Calculations on NaC2N3 (P21/c) with DFT-r2SCAN yield a valence-band separation Ev1 − Ev2 of 0.00 eV.
Calculations on C10H10O6 (C2/c) with r2SCAN+rVV10 yield a valence-band separation Ev1 − Ev2 of 0.39 eV.